Computed values

| crystal | system | functional | remark | total energy relative to the wurtzite structure [meV per formula unit] |
|---|---|---|---|---|
| AlN in the NaCl (B1) structure containing 25% magnesium and 8.33% tungsten on the metal sites | σ = 0, single SQS configuration, Al$_{32}$Mg$_{12}$W$_{4}$N$_{48}$ | r²SCAN | the same calculation in r2SCAN+rVV10 missed its lab check | 107.1 |
| magnesium and tungsten co-doped GaN, hexagonal BN-like polymorph with planarity enforced, 37.5% and 12.5% of cation sites respectively | σ = 0, single SQS configuration, Ga$_{24}$Mg$_{18}$W$_{6}$N$_{48}$ | r²SCAN | not checked against measurements; an electronic state is unsure | 129.5 |
| lithium and aluminum co-doped ZnO, hexagonal BN-like polymorph with planarity enforced, 4.17% and 4.17% of cation sites respectively | σ = 0, single SQS configuration, Zn$_{44}$Li$_{2}$Al$_{2}$O$_{48}$ | GGA-PBEsol | not checked against measurements | 107.6 |
| zinc-blende-type Zn$_{0.67}$Mg$_{0.33}$O alloyed with Zr, with cation-site fractions of 4.17% Zr and 4.17% compensating vacancies | σ = 0, single SQS configuration, Zn$_{28}$Mg$_{16}$Zr$_{2}$O$_{48}$ | GGA-PBEsol | not checked against measurements | 33.5 |
| layered hexagonal phase of ZnO with a manganese cation fraction of 16.7%, constrained to stay flat | σ = 0, single SQS configuration, Zn$_{40}$Mn$_{8}$O$_{48}$ | HSE06 on r²SCAN+rVV10 geometries | not checked against measurements; a structure has almost no gap, so the k-mesh may be too coarse; sensitive to the k-mesh or electronic state | 112.8 |
| hexagonal AlN (layered, basal planes fixed flat) with 12.5% Mg cation-site occupancy and a compensating N-site vacancy fraction of 4.17% | σ = 0, single SQS configuration, Al$_{42}$Mg$_{6}$N$_{46}$ | DFT-LDA | not checked against measurements | 101.2 |
| Al$_{0.75}$Sc$_{0.25}$N in the zinc blende structure with calcium occupying 2.08% of the cation sites and oxygen 2.08% of the anion sites | σ = 0, single SQS configuration, Al$_{35}$Sc$_{12}$CaN$_{47}$O | r²SCAN | not checked against measurements | 108.1 |
| Be+Ti co-substituted AlN in the zinc blende structure (cation site fractions: Be 12.5%, Ti 12.5%) | σ = 0, single SQS configuration, Al$_{36}$Be$_{6}$Ti$_{6}$N$_{48}$ | r²SCAN | not checked against measurements | 30.7 |
| GaN in the NaCl (B1) structure containing 4.17% beryllium and 4.17% germanium on the metal sites | σ = 0, single SQS configuration, Ga$_{44}$Be$_{2}$Ge$_{2}$N$_{48}$ | HSE06 on r²SCAN+rVV10 geometries | the same calculation in r2SCAN+rVV10 missed its lab check | 947.7 |
| beryllium and germanium co-doped AlN, hexagonal BN-like polymorph with planarity enforced, 12.5% and 12.5% of cation sites respectively | σ = 0, single SQS configuration, Al$_{36}$Be$_{6}$Ge$_{6}$N$_{48}$ | HSE06 on r²SCAN+rVV10 geometries | not checked against measurements | 289.5 |
| layered hexagonal (held flat) GaN with Mg on 4.17% of the cation sites and Ta on 2.08% of the cation sites | stress-free, one quasi-random Ga45Mg2TaN48 cell | HSE06 on r²SCAN+rVV10 geometries | not checked against measurements | 433.5 |
| zb-Al$_{0.67}$Sc$_{0.33}$N with 4.17% P on the anion sublattice | σ = 0, single SQS configuration, Al$_{32}$Sc$_{16}$P$_{2}$N$_{46}$ | HSE06 on r²SCAN+rVV10 geometries | not checked against measurements | 104.7 |